First-principles data

| Compound | Space group | Method | Remark | Orientationally averaged effective hole mass (harmonic average) [m_e] |
|---|---|---|---|---|
| monoclinic Ga2AlP2Sb | Cm, monoclinic | r2SCAN | doubtful | 0.214 |
| rhombohedral caesium trifluoride (CsF3) | R-3m, rhombohedral | PBEsol | doubtful | 8.273 |